ωB97M-V//ωB97X-D3(BJ) predicts that the gas-phase dissociation InMe(NH3) → In(NH3) + CH3 (remark: not checked against measurements) has a bond dissociation energy at 0 K of 2.30 eV.